First-principles data

PBE0-D3(BJ)//ωB97X-D3(BJ) gives gaseous W(PF3) (name: (trifluorophosphine)tungsten) (remark: not checked against measurements; includes a large, rough spin-orbit shift; a ground state's spin is unsure) an IP_vert of 7.34 eV and an adiabatic IE of 6.87 eV.